Calculated properties

a photovoltaic cell's simulation (drift-diffusion from r2SCAN and HSE06, with an input set by hand) gives Ca3AlAs3 (space group No. 62) (light: lamp, lifetime: 1, gap: HSE06, bands: semilocal, shift: 0.4) (remark: with an input set by hand) a PV cell efficiency (lamp illumination) of 11.2 %, an open-circuit voltage (V_OC) under the lamp of 0.68 V, a short-circuit current per unit incident power under lamp illumination of 239 mA/W and a fill factor (FF) under the lamp of 69 %.
r2SCAN gives Pt2Au2ZrO5 (space group No. 6) a net magnetic moment μ of 0.00 μB/atom.
r2SCAN+U gives Ca4TiO5 (space group R-3) a net magnetic moment μ of 0.00 μB/atom.
r2SCAN predicts that ScTaGe (space group No. 139) (remark: the magnetic order is undecided) has a site magnetic moment (max.) of 0.18 Bohr magnetons, a net magnetization of 0.00 T, an abs(P(E_F)) of 0.00 % and an energy change from FM to the most stable non-FM ordering of -3.5 meV per magnetic atom.
r2SCAN+rVV10 predicts that MgSn18S41 (space group No. 1) has a shear elastic modulus of 18 GPa and a Young's modulus of 44 GPa.
r2SCAN+rVV10 gives HfSn3O5 (space group No. 12) a volumetric mass density of 7.12 g/cm³, an E_compound − E_competing phases of 119 meV per atom and an E_coh of 5.63 eV atom⁻¹.
r2SCAN predicts that Fe3Bi (space group No. 194) has a net magnetic moment μ of 2.06 μB/atom.
r2SCAN+rVV10 predicts that Bi3InTe6 (space group No. 160) has an E_f of -0.30 eV atom⁻¹.
r2SCAN gives V3Mn5NiGa3 (space group No. 119) a shear elastic modulus of 61 GPa and a Young's modulus of 153 GPa.
r2SCAN predicts that TaCoSi2 (space group Cmce) has an E_f of -0.53 eV atom⁻¹.
r2SCAN+rVV10 predicts that Tl2SiTeO6 (space group No. 163) has a volumetric mass density of 6.91 g/cm³ and an E_coh of 4.54 eV atom⁻¹.
r2SCAN gives BaVC (space group P4/nmm) a volume of 26.6 Å³/atom.
r2SCAN+U gives BaFe12O19 (space group No. 194) a volumetric mass density of 5.26 g/cm³ and an E_compound − E_competing phases of 0 meV per atom. As measured, BaFe12O19 (P63/mmc) has a density of 5.3 g/cm³ (magnetoplumbite, powder).
r2SCAN+rVV10 gives V2MoO8 (space group C2/m) an E_f of -2.28 eV atom⁻¹.
r2SCAN predicts that Ti5Mn7Sn4 (space group No. 215) has a volume of 16.5 Å³/atom.
r2SCAN predicts that the (111) surface of Cs2NaBiBr6 (space group Fm-3m) has a specific surface energy of 0.17 J/m^2.